Computed values

DFT (r2SCAN) gives a Ga atom (neighbours O at 1.85, 1.93, 1.93, 1.98 and 2.10 Å; nearest metal Ga at 2.83 Å; 5.07 Å from the defect) at an O vacancy holding one H (charge 0; as H on metal; the missing O was bonded to 2 Ga and 1 Zn; nearest metals Ga at 1.8 Å, Ga at 2.1 Å, Zn at 2.4 Å, Ga at 3.6 Å and Ga at 3.6 Å) in amorphous Ga-Zn oxide (Ga:Zn = 2:1) (remark: not checked against measurements; a learned potential made the glass; it may ionize in a larger cell; this method's Ga and In couplings were 30 to 70% too small in two measured radicals; the isotropic part lacks core polarization; this form is never the stable one in HSE06) a ⁶⁹Ga isotropic HFC constant of 140 MHz, a smallest-magnitude ⁶⁹Ga A-tensor principal value of 138 MHz, a principal value of A(⁶⁹Ga) with the second-largest magnitude of 138 MHz and a ⁶⁹Ga hyperfine principal value (largest in magnitude) of 144 MHz. LAK on r2SCAN geometries predicts that a Ga atom (neighbours O at 1.94, 1.96, 1.97, 2.02 and 2.24 Å; H at 1.65 Å; nearest metal Ga at 2.94 Å; 1.65 Å from the defect) at an O vacancy holding one H (charge 0; as H on metal; the missing O was bonded to 3 Ga; nearest metals Ga at 1.7 Å, Ga at 1.8 Å, Ga at 1.9 Å, Ga at 3.3 Å and Ga at 3.3 Å) in amorphous Ga2O3 (remark: not checked against measurements; a learned potential made the glass; the isotropic part lacks core polarization; this form is never the stable one in HSE06) has a ⁶⁹Ga isotropic HFC constant of 530 MHz, a smallest-magnitude ⁶⁹Ga A-tensor principal value of 511 MHz, a principal value of A(⁶⁹Ga) with the second-largest magnitude of 512 MHz and a ⁶⁹Ga hyperfine principal value (largest in magnitude) of 567 MHz. DFT (r2SCAN) gives a Ga atom (neighbours O at 1.83, 1.90 and 1.93 Å; nearest metal Ga at 2.73 Å; 1.97 Å from the defect) with the most spin in its sphere at an O vacancy (charge +1; the missing O was bonded to 1 Ga and 3 Zn; nearest metals Ga at 2.0 Å, Zn at 2.2 Å, Zn at 2.3 Å, Zn at 2.7 Å and Zn at 3.3 Å) in amorphous gallium-zinc oxide (1:2 Ga:Zn) (remark: not checked against measurements; a learned potential made the glass; this method's Ga and In couplings were 30 to 70% too small in two measured radicals; the isotropic part lacks core polarization; this form is never the stable one in HSE06) a ⁶⁹Ga isotropic HFC constant of 2255 MHz, a smallest-magnitude ⁶⁹Ga A-tensor principal value of 2190 MHz, a principal value of A(⁶⁹Ga) with the second-largest magnitude of 2193 MHz and a ⁶⁹Ga hyperfine principal value (largest in magnitude) of 2383 MHz. HSE06 on r2SCAN geometries predicts that a Ga atom (neighbours O at 1.86, 1.91, 1.93, 1.99 and 2.18 Å; nearest metal Ga at 3.01 Å; 4.44 Å from the defect) at an O vacancy (charge +1; the missing O was bonded to 3 Ga; nearest metals Ga at 1.7 Å, Ga at 1.9 Å, Ga at 2.1 Å, Ga at 2.8 Å and Zn at 3.1 Å) in amorphous gallium-zinc oxide (5:1 Ga:Zn) (remark: not checked against measurements; a learned potential made the glass; this method's Ga and In couplings were 30 to 70% too small in two measured radicals; the isotropic part lacks core polarization; this form is never the stable one in HSE06) has a ⁶⁹Ga isotropic HFC constant of 71.6 MHz, a smallest-magnitude ⁶⁹Ga A-tensor principal value of 69.3 MHz, a principal value of A(⁶⁹Ga) with the second-largest magnitude of 69.6 MHz and a ⁶⁹Ga hyperfine principal value (largest in magnitude) of 76.0 MHz. DFT (r2SCAN) predicts that a Ga atom (neighbours O at 1.83, 1.85, 1.86 and 1.86 Å; nearest metal Zn at 2.77 Å; 2.6 Å from the defect) at interstitial H (charge 0; as H on metal; nearest metals Zn at 1.7 Å, Ga at 2.1 Å, Ga at 2.6 Å, Ga at 2.7 Å and Ga at 3.1 Å) in amorphous oxide with a metal composition of In:Ga:Zn = 1:4:1 (remark: a learned potential made the glass; this method's Ga and In couplings were 30 to 70% too small in two measured radicals; the isotropic part lacks core polarization; this form is never the stable one in HSE06) has a ⁶⁹Ga isotropic HFC constant of -22.8 MHz, a smallest-magnitude ⁶⁹Ga A-tensor principal value of -21.9 MHz, a principal value of A(⁶⁹Ga) with the second-largest magnitude of -22.6 MHz and a ⁶⁹Ga hyperfine principal value (largest in magnitude) of -23.7 MHz. HSE06 on r2SCAN geometries gives a Ga atom (neighbours O at 1.81, 1.82 and 1.87 Å; nearest metal In at 2.81 Å; 1.85 Å from the defect) with the most spin in its sphere at an O vacancy (charge +1; the missing O was bonded to 2 In and 1 Ga; nearest metals Ga at 1.8 Å, In at 2.1 Å, Zn at 3.3 Å, In at 3.5 Å and In at 3.7 Å) in InGaZnO4 in a low-density amorphous state at 4.75 g/cm³ (remark: not checked against measurements; a learned potential made the glass; this method's Ga and In couplings were 30 to 70% too small in two measured radicals; the isotropic part lacks core polarization; this form is never the stable one in HSE06) a ⁶⁹Ga isotropic HFC constant of 1015 MHz, a smallest-magnitude ⁶⁹Ga A-tensor principal value of 958 MHz, a principal value of A(⁶⁹Ga) with the second-largest magnitude of 960 MHz and a ⁶⁹Ga hyperfine principal value (largest in magnitude) of 1125 MHz. DFT (r2SCAN) predicts that a Ga atom (neighbours O at 1.83, 1.85 and 1.86 Å; nearest metal Zn at 2.88 Å; 1.85 Å from the defect) with the most spin in its sphere at an O vacancy (charge +1; the missing O was bonded to 1 In, 1 Ga and 2 Zn; nearest metals Ga at 1.9 Å, Zn at 2.0 Å, Zn at 2.3 Å, In at 2.8 Å and Ga at 3.5 Å) in amorphous oxide with a metal composition of In:Ga:Zn = 1:3:6 (remark: not checked against measurements; a learned potential made the glass; this method's Ga and In couplings were 30 to 70% too small in two measured radicals; the isotropic part lacks core polarization; this form is never the stable one in HSE06) has a ⁶⁹Ga isotropic HFC constant of 991 MHz, a smallest-magnitude ⁶⁹Ga A-tensor principal value of 936 MHz, a principal value of A(⁶⁹Ga) with the second-largest magnitude of 940 MHz and a ⁶⁹Ga hyperfine principal value (largest in magnitude) of 1097 MHz. LAK on r2SCAN geometries gives a Ga atom (neighbours O at 1.86, 1.88 and 1.89 Å; nearest metal Ga at 3.05 Å; 1.75 Å from the defect) with the most spin in its sphere at an O vacancy (charge +1; the missing O was bonded to 1 In and 2 Ga; nearest metals Ga at 1.8 Å, Ga at 1.9 Å, In at 2.0 Å, Ga at 3.0 Å and Ga at 3.3 Å) in amorphous indium-gallium oxide (1:2 In:Ga) (remark: not checked against measurements; a learned potential made the glass; the isotropic part lacks core polarization; this form is never the stable one in HSE06) a ⁶⁹Ga isotropic HFC constant of 1992 MHz, a smallest-magnitude ⁶⁹Ga A-tensor principal value of 1931 MHz, a principal value of A(⁶⁹Ga) with the second-largest magnitude of 1932 MHz and a ⁶⁹Ga hyperfine principal value (largest in magnitude) of 2113 MHz. HSE06 on r2SCAN geometries predicts that a Ga atom (neighbours O at 1.83, 1.85, 1.89 and 1.92 Å; nearest metal Zn at 2.93 Å; 4.14 Å from the defect) at an O vacancy (charge +1; the missing O was bonded to 1 Ga and 2 Zn; nearest metals Zn at 1.7 Å, Ga at 1.9 Å, Zn at 2.1 Å, Ga at 3.1 Å and Ga at 3.4 Å) in amorphous gallium-zinc oxide (1:1 Ga:Zn) (remark: not checked against measurements; a learned potential made the glass; this method's Ga and In couplings were 30 to 70% too small in two measured radicals; the isotropic part lacks core polarization; this form is never the stable one in HSE06) has a ⁶⁹Ga isotropic HFC constant of 43.0 MHz, a smallest-magnitude ⁶⁹Ga A-tensor principal value of 40.8 MHz, a principal value of A(⁶⁹Ga) with the second-largest magnitude of 41.1 MHz and a ⁶⁹Ga hyperfine principal value (largest in magnitude) of 47.2 MHz. LAK on r2SCAN geometries predicts that a Ga atom (neighbours O at 1.80, 1.81 and 1.87 Å; nearest metal Ga at 2.67 Å; 1.4 Å from the defect) at an O vacancy (charge +1; the missing O was bonded to 2 Ga and 1 Zn; nearest metals Ga at 1.4 Å, Ga at 1.7 Å, Zn at 2.6 Å, Zn at 3.1 Å and Zn at 3.2 Å) in amorphous gallium-zinc oxide (1:5 Ga:Zn) (remark: not checked against measurements; a learned potential made the glass; the structure isn't a minimum in HSE06; the isotropic part lacks core polarization; this form is never the stable one in HSE06) has a ⁶⁹Ga isotropic HFC constant of 632 MHz, a smallest-magnitude ⁶⁹Ga A-tensor principal value of 568 MHz, a principal value of A(⁶⁹Ga) with the second-largest magnitude of 573 MHz and a ⁶⁹Ga hyperfine principal value (largest in magnitude) of 756 MHz. HSE06 on r2SCAN geometries gives a Ga atom (neighbours O at 1.84, 1.86, 1.94 and 1.96 Å; nearest metal In at 2.99 Å; 2.01 Å from the defect) at an O vacancy (charge +1; the missing O was bonded to 1 In and 2 Ga; nearest metals Ga at 1.8 Å, Ga at 2.0 Å, In at 2.3 Å, Ga at 3.4 Å and Zn at 3.6 Å) in amorphous oxide with a metal composition of In:Ga:Zn = 2:3:1 (remark: not checked against measurements; a learned potential made the glass; this method's Ga and In couplings were 30 to 70% too small in two measured radicals; the isotropic part lacks core polarization; this form is never the stable one in HSE06) a ⁶⁹Ga isotropic HFC constant of 187 MHz, a smallest-magnitude ⁶⁹Ga A-tensor principal value of 171 MHz, a principal value of A(⁶⁹Ga) with the second-largest magnitude of 175 MHz and a ⁶⁹Ga hyperfine principal value (largest in magnitude) of 216 MHz. DFT (r2SCAN) gives a Ga atom (neighbours O at 1.83, 1.83, 1.85 and 1.97 Å; nearest metal Ga at 3.04 Å; 4.5 Å from the defect) at an O vacancy holding two H (charge +1; as H2; the missing O was bonded to 3 Ga; nearest metals Ga at 2.2 Å, Ga at 2.2 Å, Ga at 2.5 Å, In at 3.5 Å and Ga at 3.7 Å) in amorphous indium-gallium oxide (1:5 In:Ga) (remark: not checked against measurements; a learned potential made the glass; it may ionize in a larger cell; this method's Ga and In couplings were 30 to 70% too small in two measured radicals; the isotropic part lacks core polarization; this form is never the stable one in HSE06) a ⁶⁹Ga isotropic HFC constant of 53.5 MHz, a smallest-magnitude ⁶⁹Ga A-tensor principal value of 51.9 MHz, a principal value of A(⁶⁹Ga) with the second-largest magnitude of 52.1 MHz and a ⁶⁹Ga hyperfine principal value (largest in magnitude) of 56.4 MHz. LAK on r2SCAN geometries gives a Ga atom (neighbours O at 1.83, 1.83, 1.91 and 1.92 Å; H at 1.95 Å; nearest metal Ga at 3.04 Å; 1.95 Å from the defect) at interstitial H (charge 0; as H on metal; nearest metals In at 1.9 Å, Ga at 2.0 Å, Zn at 2.4 Å, In at 3.5 Å and Zn at 3.6 Å) in amorphous In-Ga-Zn oxide (In:Ga:Zn = 3:1:1) (remark: a learned potential made the glass; the structure isn't a minimum in HSE06; the isotropic part lacks core polarization; this form is never the stable one in HSE06) a ⁶⁹Ga isotropic HFC constant of -149 MHz, a smallest-magnitude ⁶⁹Ga A-tensor principal value of -131 MHz, a principal value of A(⁶⁹Ga) with the second-largest magnitude of -155 MHz and a ⁶⁹Ga hyperfine principal value (largest in magnitude) of -161 MHz. LAK on r2SCAN geometries predicts that a Ga atom (neighbours O at 1.84, 1.84 and 1.86 Å; nearest metal In at 2.87 Å; 1.82 Å from the defect) with the most spin in its sphere at an O vacancy (charge +1; the missing O was bonded to 3 In and 1 Ga; nearest metals Ga at 1.8 Å, In at 2.3 Å, In at 2.6 Å, In at 2.7 Å and In at 3.7 Å) in amorphous oxide with a metal composition of In:Ga:Zn = 3:2:1 (remark: not checked against measurements; a learned potential made the glass; the isotropic part lacks core polarization; this form is never the stable one in HSE06) has a ⁶⁹Ga isotropic HFC constant of 1891 MHz, a smallest-magnitude ⁶⁹Ga A-tensor principal value of 1826 MHz, a principal value of A(⁶⁹Ga) with the second-largest magnitude of 1827 MHz and a ⁶⁹Ga hyperfine principal value (largest in magnitude) of 2020 MHz. LAK on r2SCAN geometries predicts that a Ga atom (neighbours O at 1.85, 1.86, 1.89 and 1.90 Å; nearest metal Zn at 2.79 Å; 2.99 Å from the defect) at interstitial H (charge 0; as H on metal; nearest metals Zn at 1.8 Å, Ga at 2.5 Å, Ga at 2.9 Å, Ga at 3.0 Å and Ga at 3.1 Å) in amorphous In-Ga-Zn oxide (In:Ga:Zn = 1:2:1) (remark: a learned potential made the glass; the isotropic part lacks core polarization; this form is never the stable one in HSE06) has a ⁶⁹Ga isotropic HFC constant of -20.9 MHz, a smallest-magnitude ⁶⁹Ga A-tensor principal value of -20.2 MHz, a principal value of A(⁶⁹Ga) with the second-largest magnitude of -21.1 MHz and a ⁶⁹Ga hyperfine principal value (largest in magnitude) of -21.4 MHz.